DFT results

crystal & symmetry & case & theory & remark & result \\
\hline
non-crystalline In–Ga–Zn oxide with [In]:[Ga]:[Zn] = 5:1:3 & - & O atom (bonded to 2 In and 1 Zn; 1.72 Å from the defect) at interstitial H (charge +1; as a hydroxyl; nearest metals Zn at 2.3 Å, Zn at 2.4 Å, Zn at 2.6 Å, In at 2.8 Å and Zn at 3.0 Å) & r2SCAN & not checked against measurements; a learned potential made the glass; without the cell's charged background, about 0.2 eV higher per unit of positive charge; with the core hole its sign may differ & initial-state chemical shift of the O 1s binding energy from its mean in the defect-free film 0.09 eV; defect-induced initial-state shift in the O 1s binding energy of the same atom 0.38 eV \\
rock salt AlN with Be on 8.33% of the cation sites and Si on 8.33% of the cation sites & - & stress-free, one quasi-random Al40Be4Si4N48 cell & r²SCAN+rVV10 & - & V per cation 16.08 Å3 \\
indium and yttrium co-doped AlN, hexagonal BN-like polymorph with planarity enforced, 12.5% and 12.5% of cation sites respectively & - & zero external stress, random alloy modelled by one Al$_{36}$In$_6$Y$_6$N$_{48}$ SQS & r2SCAN & the same calculation in HSE06 missed its lab check & theoretical bandgap energy (counting any defect levels) 2.40 eV \\
monoclinic HfO2 & P21/c & Sc on Hf's site next to W on Hf's site, charge 0, spin 1/2, about C1 symmetry, nucleus: Hf with 7 O at 2.04 to 2.29 Å, 3.39 Å from the atom with the most spin & HSE06 & hardly checked against measurements for such a metal; the isotropic part lacks core polarization & hafnium-177 hyperfine interaction tensor eigenvalue closest to zero 5.36 MHz; ¹⁷⁷Hf HFC principal value A$_{ii}$ (second largest in magnitude) 6.04 MHz; ¹⁷⁷Hf HFC principal value A$_{ii}$ (greatest in magnitude) 7.90 MHz \\
second intermediate in the cleavage of the Ge–Si bond of the SiGe cluster model Ge(SiH$_3$)$_2$(OH)-SiH$_3$ by NH$_2$O⁻ in aqueous solution & - & 3 further explicit waters, etchant at 1 mol/L, associative path; at this point: with the bond broken and a new group on the center & ωB97M-V/SMD//B3LYP-D4 & - & partial charge on the central Ge from IAO population analysis 0.81 e; IAO charge q(Si) of the leaving atom -0.27 e \\
monoclinic P21/c Hf$_{0.5}$Zr$_{0.5}$O$_2$ co-doped with Ge (3.12%) and Ce (3.12%) on the cation sublattice & - & zero external stress, random alloy modelled by one Hf$_{15}$Zr$_{15}$GeCeO$_{64}$ SQS & LDA & not checked against measurements & ΔE relative to the polar Pca2_1 phase -33.3 meV per formula unit \\
H_O in a-InTiO (In:Ti = 5:1) & - & In–H–In bridge in charge state +1, bonds of 1.76 and 2.07 Å, min. H···O separation 2.41 Å & r2SCAN & a learned potential made the glass; this method's wavenumbers just missed their lab check & highest harmonic vibrational frequency of H 1678 cm^-1; Q$_B$(H) -0.41 e \\
2H-MoSe$_2$ (space group P63/mmc) with O replacing 2.08% of the Se atoms (6.7×10²⁰ cm⁻³) & - & 3D bulk layered phase, charge-neutral ordered dopants, undoped r2SCAN+rVV10 cell, 3m dopant site & r²SCAN+rVV10 & not checked against measurements & average O nearest-neighbor distance 2.066 Å; O off-centering distance 0.68 Å; mean bond distance between the atom to be replaced and its first neighbours in the perfect host crystal 2.530 Å \\
monoclinic ZrO2 & P21/c & Ga on Zr's site next to Si on Zr's site, charge 0, spin 1/2, about C1 symmetry, nucleus: Ga with 6 O at 1.92 to 2.10 Å, part of the defect, 4.93 Å from the atom with the most spin & HSE06 & a lower, rearranged state exists & ⁶⁹Ga quadrupole coupling constant 20.6 MHz; quadrupolar asymmetry parameter η$_Q$ 0.45; atomic spin population (Voronoi partitioning) 0.000 electrons \\
interstitial H in amorphous In-Ga oxide (In:Ga = 2:1) & - & 180-atom sample no. 3 & DD-PBE0 & a learned potential made the glass; the activation energy is too high, to judge by measurements & long-range migration barrier from the lowest-energy site, charge state +1 1.37 eV \\
F_i in a-In$_2$O$_3$ & - & site-averaged & HSE06 (relaxed in HSE06) + transition-state theory with r²SCAN prefactors & a learned potential made the glass; not checked against measurements; a lower hop is often missed; one hop doesn't show how mobile it is & log₁₀ of the minimum-barrier F site-to-site hop rate (per s), charge -1, at 100 °C -0.4; log₁₀ of the minimum-barrier F site-to-site hop rate (per s), charge -1, at 250 °C 3.3; log₁₀ of the minimum-barrier F site-to-site hop rate (per s), charge -1, at 400 °C 5.4 \\
bare Au(111) & - & band of the antisymmetric C-H stretch of CH3 bonded to Si (6 modes per cell) at the reacting site after the step SiMe3(NMe2) → SiMe3* + NMe2*, 1.2 nm² cell & r²SCAN+rVV10 & such values missed their lab check in r2SCAN+rVV10; the real surface's full reconstruction is left out; the product may have lower forms & intensity-weighted band centre (harmonic) 3077 cm^-1; anharmonic vibrational frequency in the Morse approximation 2948 cm^-1; harmonic frequency with H replaced by D 2275 cm^-1 \\